- tetragonal Al2MgPt5 (space group I4/mmm, #139): DFT-PBEsol incompressibility 201 GPa
- monoclinic H4HfS4Zr (space group C2/m, #12): r2SCAN+D3(BJ) incompressibility 19 GPa
- tetragonal As3BiMg4Rb4 (space group I4mm, #107): PET-OMat-S (machine-learned potential) incompressibility 20 GPa
- tetragonal LaMg8 (space group I4/mmm, #139): SevenNet-0 (machine-learned potential) (remark: doubtful: it relaxed to a cell whose proportions differ from the given one's by over 8%) incompressibility 37 GPa
- orthorhombic Mn2SiW (space group Cmmm, #65): hybrid DFT (HSE06) incompressibility 299 GPa
- rhombohedral Ca2LaN2 (space group R-3m, #166): DFT-PBEsol incompressibility 49 GPa
- tetragonal AgLaYZn (space group P4mm, #99): DFT-PBEsol incompressibility 62 GPa
- tetragonal AgAl2LiSe4 (space group I-4, #82): vdW-DF-cx incompressibility 47 GPa